{"formula": "ordered Hf0.5Zr0.5O2", "sg": "Pc", "case": "(Ti_Hf–Sc_Hf) defect complex, polar orthorhombic phase, Hf and Zr in alternate (001) planes, charge 0, spin 1/2, about C1 symmetry, nucleus: Zr with 7 O at 2.03 to 2.26 Å, 3.16 Å from the atom with the most spin", "xc": "HSE06", "remark": "hardly checked against measurements for such a metal; a lower, rearranged state exists; the isotropic part is numerically unsure by about 3 MHz; the isotropic part lacks core polarization", "zirconium-91 principal hyperfine coupling (smallest in magnitude) [MHz]": 1.43, "⁹¹Zr hyperfine interaction tensor eigenvalue of second-largest magnitude [MHz]": 2.03, "A(⁹¹Zr) principal value (largest in magnitude) [MHz]": 2.10}
{"formula": "baddeleyite (zirconium(IV) oxide)", "case": "(N_O–Hf_Zr) defect complex, charge +2, spin 1/2, on the O site with 3 Zr at a mean 2.09 Å, about C1 symmetry, nucleus: Zr with 7 O at 2.03 to 2.29 Å, 3.12 Å from the atom with the most spin", "xc": "HSE06", "remark": "the isotropic part is numerically unsure by about 3 MHz; the isotropic part lacks core polarization", "zirconium-91 principal hyperfine coupling (smallest in magnitude) [MHz]": -14.6, "⁹¹Zr hyperfine interaction tensor eigenvalue of second-largest magnitude [MHz]": -15.0, "A(⁹¹Zr) principal value (largest in magnitude) [MHz]": -23.6}